one-shot HSE06 on r2SCAN+rVV10 orbitals and geometries predicts that an unsupported (100) nanosheet comprising 6 cationic layers of antipolar Pbca-ZrO₂ (orientation given for a 10.1 × 5.3 × 5.1 Å bulk cell, each surface carrying 2 adsorbed H₂O per 27 Å²) (remark: the same calculation in r2SCAN+rVV10 missed its lab check) has a surface energy γ (mean of both faces, relative to the crystal and free H2O at 0 K) of -0.03 J m-2 and a ΔE_ads per H₂O vs. the bare slab (exothermic if negative) of -1.494 eV.
PBEsol on r2SCAN+rVV10 geometries gives a vacuum-separated Hf₀.₅Zr₀.₅O₂ (100) slab containing 8 cation planes and constructed from the tetragonal structure (space group P42/nmc) (indices based on a 3.6 × 3.6 × 5.2 Å unit cell, layered Hf/Zr ordering, 3 adsorbed H₂O per face, 37 Å² surface cell) (remark: the same calculation in r2SCAN+rVV10 missed its lab check; it may have no barrier to the lower form; only metastable) a surface energy γ (mean of both faces, relative to the crystal and free H2O at 0 K) of -0.30 J m-2.
PBEsol on r2SCAN+rVV10 geometries gives a free-standing HfO₂ slab (parent phase: polar orthorhombic Pca21, orientation: (111), cation layers: 5) (P ∥ c, 1×2 cell, 1 O²⁻ moved (P− face → P+ face) per 90 Å²) (remark: not checked against measurements) a surface energy γ (mean of both faces) of 1.35 J m-2, an energy above the bulk monoclinic (P21/c) polymorph of 439.1 meV per cation, a bulk energy of the parent phase with respect to monoclinic P21/c bulk of 60.0 meV per cation, a ΔE per added surface charge pair vs. the bare slab (ΔE < 0 is favorable) of -0.782 eV and a vacuum level offset ΔE_vac (positive polar face minus negative polar face) of 0.22 eV.